a dielectric-dependent hybrid + SOC gives the junction between NaTaO<sub>3</sub> and NaSbO<sub>3</sub> on NaSbO<sub>3</sub>(001) (remark: this method failed a lab check: barrier for electrons) an electron barrier from NaTaO<sub>3</sub> into NaSbO<sub>3</sub> of -1.230 eV.

HSE06 + SOC gives the junction between In<sub>0.625</sub>Ga<sub>0.375</sub>P and Si<sub>0.03125</sub>Ge<sub>0.96875</sub> on GaAs(110) (remark: this method failed a lab check: barrier for electrons) an electron barrier from In<sub>0.625</sub>Ga<sub>0.375</sub>P into Si<sub>0.03125</sub>Ge<sub>0.96875</sub> of -0.133 eV.

HSE06 + SOC predicts that the junction between InAs<sub>0.4375</sub>P<sub>0.5625</sub> and In<sub>0.625</sub>Al<sub>0.375</sub>As on InP(001) has an electron barrier from InAs<sub>0.4375</sub>P<sub>0.5625</sub> into In<sub>0.625</sub>Al<sub>0.375</sub>As of 0.255 eV, a hole barrier from InAs<sub>0.4375</sub>P<sub>0.5625</sub> into In<sub>0.625</sub>Al<sub>0.375</sub>As of -0.003 eV, a calculated band gap of InAs<sub>0.4375</sub>P<sub>0.5625</sub> of 0.896 eV and a calculated band gap of In<sub>0.625</sub>Al<sub>0.375</sub>As of 1.149 eV.

HSE06 + SOC gives the junction between Si<sub>0.625</sub>Ge<sub>0.375</sub> and Si<sub>0.875</sub>Sn<sub>0.125</sub> on Si(001) an electron barrier from Si<sub>0.625</sub>Ge<sub>0.375</sub> into Si<sub>0.875</sub>Sn<sub>0.125</sub> of -0.158 eV, a hole barrier from Si<sub>0.625</sub>Ge<sub>0.375</sub> into Si<sub>0.875</sub>Sn<sub>0.125</sub> of -0.098 eV, a calculated band gap of Si<sub>0.625</sub>Ge<sub>0.375</sub> of 0.856 eV and a calculated band gap of Si<sub>0.875</sub>Sn<sub>0.125</sub> of 0.600 eV.

HSE06 + SOC gives the junction between In<sub>0.25</sub>Al<sub>0.625</sub>Ga<sub>0.125</sub>As and In<sub>0.75</sub>Al<sub>0.25</sub>As on InP(001) an electron barrier from In<sub>0.25</sub>Al<sub>0.625</sub>Ga<sub>0.125</sub>As into In<sub>0.75</sub>Al<sub>0.25</sub>As of -0.521 eV, a hole barrier from In<sub>0.25</sub>Al<sub>0.625</sub>Ga<sub>0.125</sub>As into In<sub>0.75</sub>Al<sub>0.25</sub>As of -0.177 eV, a calculated band gap of In<sub>0.25</sub>Al<sub>0.625</sub>Ga<sub>0.125</sub>As of 1.577 eV and a calculated band gap of In<sub>0.75</sub>Al<sub>0.25</sub>As of 0.878 eV.

a dielectric-dependent hybrid + SOC predicts that the junction between BiScO<sub>3</sub> and Sr<sub>0.5</sub>Pb<sub>0.5</sub>SnO<sub>3</sub> on BiScO<sub>3</sub>(001) (remark: this method failed a lab check: barrier for electrons) has an electron barrier from BiScO<sub>3</sub> into Sr<sub>0.5</sub>Pb<sub>0.5</sub>SnO<sub>3</sub> of -0.397 eV.

HSE06 + SOC gives the junction between InP and MgSe on MgSe(110) (remark: this method failed a lab check: barrier for electrons) an electron barrier from InP into MgSe of 0.805 eV.

HSE06 + SOC predicts that ZnSe/Cd0.125Mg0.875S on ZnSe(001) has an electron barrier from ZnSe into Cd<sub>0.125</sub>Mg<sub>0.875</sub>S of 0.315 eV, a hole barrier from ZnSe into Cd<sub>0.125</sub>Mg<sub>0.875</sub>S of 1.411 eV, a calculated band gap of ZnSe of 2.323 eV and a calculated band gap of Cd<sub>0.125</sub>Mg<sub>0.875</sub>S of 4.050 eV.

HSE06 + SOC predicts that the junction between MgS and ZnS<sub>0.625</sub>Te<sub>0.375</sub> on GaAs(110) has an electron barrier from MgS into ZnS<sub>0.625</sub>Te<sub>0.375</sub> of -0.537 eV, a hole barrier from MgS into ZnS<sub>0.625</sub>Te<sub>0.375</sub> of -2.008 eV, a calculated band gap of MgS of 4.532 eV and a calculated band gap of ZnS<sub>0.625</sub>Te<sub>0.375</sub> of 1.987 eV.

a dielectric-dependent hybrid + SOC gives LaScO3/BiLu0.75Y0.25O3 on LaScO3(001) (remark: this method failed a lab check: barrier for electrons) an electron barrier from LaScO<sub>3</sub> into BiLu<sub>0.75</sub>Y<sub>0.25</sub>O<sub>3</sub> of -1.536 eV.

a dielectric-dependent hybrid + SOC gives β-Al0.75In0.25GaO3/β-Al0.75In0.5Ga0.75O3 on β-Ga2O3(001) an electron barrier from β-Al<sub>0.75</sub>In<sub>0.25</sub>GaO<sub>3</sub> into β-Al<sub>0.75</sub>In<sub>0.5</sub>Ga<sub>0.75</sub>O<sub>3</sub> of -0.353 eV, a calculated band gap of β-Al<sub>0.75</sub>In<sub>0.25</sub>GaO<sub>3</sub> of 5.496 eV and a calculated band gap of β-Al<sub>0.75</sub>In<sub>0.5</sub>Ga<sub>0.75</sub>O<sub>3</sub> of 4.990 eV.

HSE06 + SOC predicts that the junction between In<sub>0.5625</sub>Ga<sub>0.4375</sub>As<sub>0.5</sub>P<sub>0.5</sub> and In<sub>0.4375</sub>Ga<sub>0.5625</sub>As<sub>0.5625</sub>P<sub>0.4375</sub> on GaAs<sub>0.75</sub>Sb<sub>0.25</sub>(001) has an electron barrier from In<sub>0.5625</sub>Ga<sub>0.4375</sub>As<sub>0.5</sub>P<sub>0.5</sub> into In<sub>0.4375</sub>Ga<sub>0.5625</sub>As<sub>0.5625</sub>P<sub>0.4375</sub> of 0.025 eV, a hole barrier from In<sub>0.5625</sub>Ga<sub>0.4375</sub>As<sub>0.5</sub>P<sub>0.5</sub> into In<sub>0.4375</sub>Ga<sub>0.5625</sub>As<sub>0.5625</sub>P<sub>0.4375</sub> of -0.016 eV, a calculated band gap of In<sub>0.5625</sub>Ga<sub>0.4375</sub>As<sub>0.5</sub>P<sub>0.5</sub> of 1.188 eV and a calculated band gap of In<sub>0.4375</sub>Ga<sub>0.5625</sub>As<sub>0.5625</sub>P<sub>0.4375</sub> of 1.197 eV.

a dielectric-dependent hybrid + SOC gives the junction between Na<sub>0.5</sub>Ag<sub>0.5</sub>SbO<sub>3</sub> and NaSbO<sub>3</sub> on CaTiO<sub>3</sub>(001) (remark: this method failed a lab check: barrier for electrons) an electron barrier from Na<sub>0.5</sub>Ag<sub>0.5</sub>SbO<sub>3</sub> into NaSbO<sub>3</sub> of 0.636 eV.

HSE06 + SOC predicts that Si0.875Ge0.03125Sn0.09375/Si0.28125Ge0.71875 on Ge(001) has an electron barrier from Si<sub>0.875</sub>Ge<sub>0.03125</sub>Sn<sub>0.09375</sub> into Si<sub>0.28125</sub>Ge<sub>0.71875</sub> of 0.434 eV, a hole barrier from Si<sub>0.875</sub>Ge<sub>0.03125</sub>Sn<sub>0.09375</sub> into Si<sub>0.28125</sub>Ge<sub>0.71875</sub> of -0.242 eV, a calculated band gap of Si<sub>0.875</sub>Ge<sub>0.03125</sub>Sn<sub>0.09375</sub> of 0.582 eV and a calculated band gap of Si<sub>0.28125</sub>Ge<sub>0.71875</sub> of 0.774 eV.

HSE06 + SOC gives the junction between Al<sub>0.75</sub>Ga<sub>0.25</sub>As and Al<sub>0.4375</sub>Ga<sub>0.5625</sub>As on GaAs(001) an electron barrier from Al<sub>0.75</sub>Ga<sub>0.25</sub>As into Al<sub>0.4375</sub>Ga<sub>0.5625</sub>As of 0.138 eV, a hole barrier from Al<sub>0.75</sub>Ga<sub>0.25</sub>As into Al<sub>0.4375</sub>Ga<sub>0.5625</sub>As of -0.183 eV, a calculated band gap of Al<sub>0.75</sub>Ga<sub>0.25</sub>As of 1.961 eV and a calculated band gap of Al<sub>0.4375</sub>Ga<sub>0.5625</sub>As of 1.916 eV.

a dielectric-dependent hybrid + SOC gives the junction between Sr<sub>0.5</sub>Ca<sub>0.5</sub>Zr<sub>0.25</sub>Ti<sub>0.75</sub>O<sub>3</sub> and KTa<sub>0.5</sub>Sb<sub>0.5</sub>O<sub>3</sub> on Sr<sub>0.5</sub>Ca<sub>0.5</sub>Zr<sub>0.25</sub>Ti<sub>0.75</sub>O<sub>3</sub>(001) (remark: this method failed a lab check: barrier for electrons) an electron barrier from Sr<sub>0.5</sub>Ca<sub>0.5</sub>Zr<sub>0.25</sub>Ti<sub>0.75</sub>O<sub>3</sub> into KTa<sub>0.5</sub>Sb<sub>0.5</sub>O<sub>3</sub> of 0.918 eV.

HSE06 + SOC predicts that the junction between InAs<sub>0.8125</sub>Sb<sub>0.1875</sub> and In<sub>0.3125</sub>Al<sub>0.6875</sub>As<sub>0.25</sub>Sb<sub>0.75</sub> on GaSb(001) has an electron barrier from InAs<sub>0.8125</sub>Sb<sub>0.1875</sub> into In<sub>0.3125</sub>Al<sub>0.6875</sub>As<sub>0.25</sub>Sb<sub>0.75</sub> of 1.226 eV, a hole barrier from InAs<sub>0.8125</sub>Sb<sub>0.1875</sub> into In<sub>0.3125</sub>Al<sub>0.6875</sub>As<sub>0.25</sub>Sb<sub>0.75</sub> of -0.045 eV, a calculated band gap of InAs<sub>0.8125</sub>Sb<sub>0.1875</sub> of 0.111 eV and a calculated band gap of In<sub>0.3125</sub>Al<sub>0.6875</sub>As<sub>0.25</sub>Sb<sub>0.75</sub> of 1.292 eV.

HSE06 + SOC gives the junction between Al<sub>0.125</sub>Ga<sub>0.875</sub>As<sub>0.875</sub>P<sub>0.125</sub> and In<sub>0.3125</sub>Al<sub>0.6875</sub>As on Al<sub>0.5</sub>Ga<sub>0.5</sub>As(110) an electron barrier from Al<sub>0.125</sub>Ga<sub>0.875</sub>As<sub>0.875</sub>P<sub>0.125</sub> into In<sub>0.3125</sub>Al<sub>0.6875</sub>As of -0.012 eV, a hole barrier from Al<sub>0.125</sub>Ga<sub>0.875</sub>As<sub>0.875</sub>P<sub>0.125</sub> into In<sub>0.3125</sub>Al<sub>0.6875</sub>As of 0.092 eV, a calculated band gap of Al<sub>0.125</sub>Ga<sub>0.875</sub>As<sub>0.875</sub>P<sub>0.125</sub> of 1.497 eV and a calculated band gap of In<sub>0.3125</sub>Al<sub>0.6875</sub>As of 1.578 eV.

a dielectric-dependent hybrid + SOC gives the junction between SrHf<sub>0.5</sub>Ti<sub>0.5</sub>O<sub>3</sub> and KSbO<sub>3</sub> on SrTiO<sub>3</sub>(001) (remark: this method failed a lab check: barrier for electrons) an electron barrier from SrHf<sub>0.5</sub>Ti<sub>0.5</sub>O<sub>3</sub> into KSbO<sub>3</sub> of -3.680 eV.

HSE06 + SOC gives the junction between In<sub>0.1875</sub>Al<sub>0.8125</sub>N and Al<sub>0.9375</sub>Ga<sub>0.0625</sub>N on GaN(0001) an electron barrier from In<sub>0.1875</sub>Al<sub>0.8125</sub>N into Al<sub>0.9375</sub>Ga<sub>0.0625</sub>N of 0.951 eV, a calculated band gap of In<sub>0.1875</sub>Al<sub>0.8125</sub>N of 3.668 eV and a calculated band gap of Al<sub>0.9375</sub>Ga<sub>0.0625</sub>N of 4.930 eV.

HSE06 + SOC gives the junction between Cd<sub>0.0625</sub>Zn<sub>0.9375</sub>O and Mg<sub>0.375</sub>Zn<sub>0.625</sub>O on GaN(10−10) an electron barrier from Cd<sub>0.0625</sub>Zn<sub>0.9375</sub>O into Mg<sub>0.375</sub>Zn<sub>0.625</sub>O of 0.628 eV, a calculated band gap of Cd<sub>0.0625</sub>Zn<sub>0.9375</sub>O of 2.294 eV and a calculated band gap of Mg<sub>0.375</sub>Zn<sub>0.625</sub>O of 3.327 eV.

a dielectric-dependent hybrid + SOC gives the junction between LaAl<sub>0.5</sub>Sc<sub>0.5</sub>O<sub>3</sub> and KNb<sub>0.75</sub>Sb<sub>0.25</sub>O<sub>3</sub> on LaAl<sub>0.5</sub>Sc<sub>0.5</sub>O<sub>3</sub>(001) (remark: this method failed a lab check: barrier for electrons) an electron barrier from LaAl<sub>0.5</sub>Sc<sub>0.5</sub>O<sub>3</sub> into KNb<sub>0.75</sub>Sb<sub>0.25</sub>O<sub>3</sub> of -3.351 eV.

a dielectric-dependent hybrid + SOC predicts that the junction between Ba<sub>0.5</sub>Ca<sub>0.5</sub>Hf<sub>0.25</sub>Ti<sub>0.75</sub>O<sub>3</sub> and CaSnO<sub>3</sub> on LSAT(001) (remark: this method failed a lab check: barrier for electrons) has an electron barrier from Ba<sub>0.5</sub>Ca<sub>0.5</sub>Hf<sub>0.25</sub>Ti<sub>0.75</sub>O<sub>3</sub> into CaSnO<sub>3</sub> of 0.896 eV.

HSE06 + SOC predicts that Al0.75Ga0.25As0.6875Sb0.3125/GaAs0.8125Sb0.1875 on InP(001) has an electron barrier from Al<sub>0.75</sub>Ga<sub>0.25</sub>As<sub>0.6875</sub>Sb<sub>0.3125</sub> into GaAs<sub>0.8125</sub>Sb<sub>0.1875</sub> of -0.622 eV, a hole barrier from Al<sub>0.75</sub>Ga<sub>0.25</sub>As<sub>0.6875</sub>Sb<sub>0.3125</sub> into GaAs<sub>0.8125</sub>Sb<sub>0.1875</sub> of -0.302 eV, a calculated band gap of Al<sub>0.75</sub>Ga<sub>0.25</sub>As<sub>0.6875</sub>Sb<sub>0.3125</sub> of 1.514 eV and a calculated band gap of GaAs<sub>0.8125</sub>Sb<sub>0.1875</sub> of 0.590 eV.

HSE06 + SOC gives the junction between GaSb and In<sub>0.1875</sub>Ga<sub>0.8125</sub>As<sub>0.0625</sub>P<sub>0.125</sub>Sb<sub>0.8125</sub> on GaSb(110) an electron barrier from GaSb into In<sub>0.1875</sub>Ga<sub>0.8125</sub>As<sub>0.0625</sub>P<sub>0.125</sub>Sb<sub>0.8125</sub> of -0.291 eV, a hole barrier from GaSb into In<sub>0.1875</sub>Ga<sub>0.8125</sub>As<sub>0.0625</sub>P<sub>0.125</sub>Sb<sub>0.8125</sub> of 0.075 eV, a calculated band gap of GaSb of 0.593 eV and a calculated band gap of In<sub>0.1875</sub>Ga<sub>0.8125</sub>As<sub>0.0625</sub>P<sub>0.125</sub>Sb<sub>0.8125</sub> of 0.377 eV.

HSE06 + SOC gives the junction between Zn<sub>0.0625</sub>Cd<sub>0.9375</sub>Se and Hg<sub>0.6875</sub>Cd<sub>0.3125</sub>Se on Zn<sub>0.0625</sub>Cd<sub>0.9375</sub>Se(001) an electron barrier from Zn<sub>0.0625</sub>Cd<sub>0.9375</sub>Se into Hg<sub>0.6875</sub>Cd<sub>0.3125</sub>Se of -0.838 eV, a hole barrier from Zn<sub>0.0625</sub>Cd<sub>0.9375</sub>Se into Hg<sub>0.6875</sub>Cd<sub>0.3125</sub>Se of -0.403 eV, a calculated band gap of Zn<sub>0.0625</sub>Cd<sub>0.9375</sub>Se of 1.418 eV and a calculated band gap of Hg<sub>0.6875</sub>Cd<sub>0.3125</sub>Se of 0.178 eV.

HSE06 + SOC predicts that the junction between Al<sub>0.375</sub>Ga<sub>0.625</sub>As<sub>0.9375</sub>P<sub>0.0625</sub> and GaAs<sub>0.6875</sub>P<sub>0.3125</sub> on GaAs(001) has an electron barrier from Al<sub>0.375</sub>Ga<sub>0.625</sub>As<sub>0.9375</sub>P<sub>0.0625</sub> into GaAs<sub>0.6875</sub>P<sub>0.3125</sub> of -0.156 eV, a hole barrier from Al<sub>0.375</sub>Ga<sub>0.625</sub>As<sub>0.9375</sub>P<sub>0.0625</sub> into GaAs<sub>0.6875</sub>P<sub>0.3125</sub> of -0.153 eV, a calculated band gap of Al<sub>0.375</sub>Ga<sub>0.625</sub>As<sub>0.9375</sub>P<sub>0.0625</sub> of 1.858 eV and a calculated band gap of GaAs<sub>0.6875</sub>P<sub>0.3125</sub> of 1.550 eV.

HSE06 + SOC predicts that CdS0.8125Se0.1875/Cd0.5Mg0.5S0.9375Te0.0625 on CdS(001) has an electron barrier from CdS<sub>0.8125</sub>Se<sub>0.1875</sub> into Cd<sub>0.5</sub>Mg<sub>0.5</sub>S<sub>0.9375</sub>Te<sub>0.0625</sub> of 0.613 eV, a hole barrier from CdS<sub>0.8125</sub>Se<sub>0.1875</sub> into Cd<sub>0.5</sub>Mg<sub>0.5</sub>S<sub>0.9375</sub>Te<sub>0.0625</sub> of 0.105 eV, a calculated band gap of CdS<sub>0.8125</sub>Se<sub>0.1875</sub> of 1.898 eV and a calculated band gap of Cd<sub>0.5</sub>Mg<sub>0.5</sub>S<sub>0.9375</sub>Te<sub>0.0625</sub> of 2.616 eV.

a dielectric-dependent hybrid + SOC predicts that PbHf0.75Sn0.25O3/LaSc0.5Lu0.5O3 on PbHf0.75Sn0.25O3(001) (remark: this method failed a lab check: barrier for electrons) has an electron barrier from PbHf<sub>0.75</sub>Sn<sub>0.25</sub>O<sub>3</sub> into LaSc<sub>0.5</sub>Lu<sub>0.5</sub>O<sub>3</sub> of 2.237 eV.

HSE06 + SOC predicts that the junction between Zn<sub>0.0625</sub>Cd<sub>0.9375</sub>Te and CdSe<sub>0.1875</sub>Te<sub>0.8125</sub> on Hg<sub>0.5625</sub>Cd<sub>0.4375</sub>Te(001) has an electron barrier from Zn<sub>0.0625</sub>Cd<sub>0.9375</sub>Te into CdSe<sub>0.1875</sub>Te<sub>0.8125</sub> of -0.200 eV, a hole barrier from Zn<sub>0.0625</sub>Cd<sub>0.9375</sub>Te into CdSe<sub>0.1875</sub>Te<sub>0.8125</sub> of 0.060 eV, a calculated band gap of Zn<sub>0.0625</sub>Cd<sub>0.9375</sub>Te of 1.265 eV and a calculated band gap of CdSe<sub>0.1875</sub>Te<sub>0.8125</sub> of 1.125 eV.

HSE06 + SOC predicts that the junction between Ge and GaAs<sub>0.125</sub>P<sub>0.5625</sub>Sb<sub>0.3125</sub> on GaAs(110) (remark: this method failed a lab check: barrier for electrons) has an electron barrier from Ge into GaAs<sub>0.125</sub>P<sub>0.5625</sub>Sb<sub>0.3125</sub> of 0.331 eV.

HSE06 + SOC predicts that In0.6875Al0.3125As0.25Sb0.75/In0.5625Al0.1875Ga0.25As on GaSb(001) has an electron barrier from In<sub>0.6875</sub>Al<sub>0.3125</sub>As<sub>0.25</sub>Sb<sub>0.75</sub> into In<sub>0.5625</sub>Al<sub>0.1875</sub>Ga<sub>0.25</sub>As of -0.573 eV, a hole barrier from In<sub>0.6875</sub>Al<sub>0.3125</sub>As<sub>0.25</sub>Sb<sub>0.75</sub> into In<sub>0.5625</sub>Al<sub>0.1875</sub>Ga<sub>0.25</sub>As of 0.440 eV, a calculated band gap of In<sub>0.6875</sub>Al<sub>0.3125</sub>As<sub>0.25</sub>Sb<sub>0.75</sub> of 0.593 eV and a calculated band gap of In<sub>0.5625</sub>Al<sub>0.1875</sub>Ga<sub>0.25</sub>As of 0.460 eV.